Computed values

r2SCAN meta-GGA gives V₂MoCr in F4̄3m a CIELAB lightness L* of 83, a color coordinate a* of -2, a colour coordinate b* of 4 and a chroma C* of 5.
r²SCAN+U predicts that ZrMoO4 in C2/m has a modulus of elasticity in shear of 95.7 GPa, a Young's modulus E of 251 GPa, a Poisson's coefficient ν of 0.31, a calculated density of 5.66 g/cm3, a bulk modulus (K) of 217 GPa and a universal anisotropy index A^U of 2.1.
r2SCAN meta-GGA predicts that Cu₅AuZnGa₂ in Cmc2₁ has a mean Cu Bader volume of 12.4 Å3, a mean Au Bader volume of 20.2 Å3, a mean Zn Bader volume of 13.6 Å3 and a mean Ga Bader volume of 13.5 Å3.
r²SCAN+rVV10 predicts that C₄H₃NO₃ in P2₁/c has an effective mass of electrons at an angle of 2° to the normal of the (100) plane of 1.9 m_0, a me* along b of 4.7 m_0 and an effective mass of electrons at an angle of 2° to the crystallographic c axis of 6.9 m_0.
r²SCAN+rVV10 shifted to the HSE06 gap gives Cs₂PdSeS in Imm2 a calculated absorption onset relative to the band gap of 0.67 eV, a direct optical absorption onset E_onset at 10 μm⁻¹ of 3.07 eV, a direct-transition absorption coefficient α(589 nm) of 0.00 per μm and a maximum theoretical PV efficiency for a 0.5-micrometer-thick absorber (direct absorption only) of 6.5 %.
HSE06 hybrid DFT gives C18H14CuN8 in P-1 a calculated bandgap of 3.99 eV.
r2SCAN meta-GGA predicts that Fe₃Pd₁₂Pt in P4/mmm has a magnetization M of 0.91 μB per atom.
r2SCAN meta-GGA predicts that Sr2RhGe2 in C2/m has a plasma frequency of 2.53 eV, a root-mean-square Fermi velocity of 3.90 ×10⁵ m/s, a ρ0 × λ of 31.8 ×10⁻¹⁶ Ω m², a minimum plasma energy ħω_p of 1.63 eV, a maximum Drude plasma frequency of 3.44 eV and a ρ0λ along the best axis of 17.6 ×10⁻¹⁶ Ω m².
r2SCAN meta-GGA gives Sc₄RhAg in F4̄3m a Fermi-level DOS projected onto Sc 3d orbitals (per eV per Sc atom) of 0.99, a Fermi-level DOS projected onto Rh 4d orbitals (per eV per Rh atom) of 0.19 and a Fermi-level DOS projected onto Ag 4d orbitals (per eV per Ag atom) of 0.040.
r2SCAN meta-GGA gives Y3Al in Pm-3m a saturation magnetisation μ_0M_s of 0.15 T and an electron spin polarisation at εF of 35 %.
r²SCAN+SOC predicts that CsRb₂PdCl₅ in P4/mbm has a spin splitting ΔEVB of 0.00 meV, a valence-band spin-splitting constant of 0.00 eV Å, a conduction band spin-splitting energy of 0.00 meV and a spin-splitting strength α in the conduction band of 0.00 eV Å.
r2SCAN meta-GGA predicts that Gd₅Tc₂O₁₂ in C2/m has a spacing between the uppermost valence band and the next one of like spin of 0.03 eV.